Computed values

Ni2Mn3F10 (C2/m), element: Mn | r2SCAN+U+V | mean Hubbard parameter U from r2SCAN linear-response calculations: 4.62 eV | average metal–ligand intersite Hubbard V from linear response (r2SCAN): 1.01 eV
Cs2CoPdF6 (P4/mmm), element: Pd | r2SCAN+U+V | mean Hubbard parameter U from r2SCAN linear-response calculations: 4.79 eV | average metal–ligand intersite Hubbard V from linear response (r2SCAN): 1.43 eV
potassium trifluorochromate(II) (I4/mcm, No. 140), element: Cr | r2SCAN+U+V | mean Hubbard parameter U from r2SCAN linear-response calculations: 6.30 eV | average metal–ligand intersite Hubbard V from linear response (r2SCAN): 1.56 eV
SmTbMn2O6 (Pmn21), element: Mn | r2SCAN+U+V | mean Hubbard parameter U from r2SCAN linear-response calculations: 6.81 eV | average metal–ligand intersite Hubbard V from linear response (r2SCAN): 0.86 eV
CoMnPN$_{3}$ (Cc, No. 9), element: Co | r2SCAN+U+V | mean Hubbard parameter U from r2SCAN linear-response calculations: 6.78 eV | average metal–ligand intersite Hubbard V from linear response (r2SCAN): 0.85 eV
NiMnS2 (P63mc), element: Ni | r2SCAN+U+V | mean Hubbard parameter U from r2SCAN linear-response calculations: 5.62 eV | average metal–ligand intersite Hubbard V from linear response (r2SCAN): 0.30 eV
RbMo2F7 (Fm-3m), element: Mo | r2SCAN+U+V | mean Hubbard parameter U from r2SCAN linear-response calculations: 4.12 eV | average metal–ligand intersite Hubbard V from linear response (r2SCAN): 1.38 eV
Mn$_{2}$TaAs$_{2}$F$_{3}$ (Cm, No. 8), element: Mn | r2SCAN+U+V | mean Hubbard parameter U from r2SCAN linear-response calculations: 5.08 eV | average metal–ligand intersite Hubbard V from linear response (r2SCAN): 0.32 eV
Li$_{3}$Fe$_{3}$SbO$_{8}$ (C2/m, No. 12) | r2SCAN+U+V | mean Hubbard parameter U from r2SCAN linear-response calculations: 5.29 eV | average metal–ligand intersite Hubbard V from linear response (r2SCAN): 0.71 eV
magnesium cobalt fluoride MgCoF$_{6}$ (R$\bar{3}$, No. 148), element: Co | r2SCAN+U+V | mean Hubbard parameter U from r2SCAN linear-response calculations: 5.72 eV | average metal–ligand intersite Hubbard V from linear response (r2SCAN): 0.92 eV
lithium chromium sulfide LiCrS$_{2}$ (P$\bar{3}$m1, No. 164), element: Cr | r2SCAN+U+V | mean Hubbard parameter U from r2SCAN linear-response calculations: 5.54 eV | average metal–ligand intersite Hubbard V from linear response (r2SCAN): 0.33 eV
FeClF$_{2}$ (P4$_{2}$/mnm, No. 136), element: Fe | r2SCAN+U+V | mean Hubbard parameter U from r2SCAN linear-response calculations: 4.40 eV | average metal–ligand intersite Hubbard V from linear response (r2SCAN): 0.52 eV
cubanite (CuFe$_{2}$S$_{3}$) (Pnma, No. 62), element: Fe | r2SCAN+U+V | mean Hubbard parameter U from r2SCAN linear-response calculations: 5.74 eV | average metal–ligand intersite Hubbard V from linear response (r2SCAN): 0.51 eV
potassium trichloronickelate(II) (Pm$\bar{3}$m, No. 221), element: Ni | r2SCAN+U+V | mean Hubbard parameter U from r2SCAN linear-response calculations: 5.93 eV | average metal–ligand intersite Hubbard V from linear response (r2SCAN): 0.40 eV
rhombohedral ferric fluoride (R$\bar{3}$c, No. 167), element: Fe | r2SCAN+U+V | mean Hubbard parameter U from r2SCAN linear-response calculations: 4.89 eV | average metal–ligand intersite Hubbard V from linear response (r2SCAN): 1.16 eV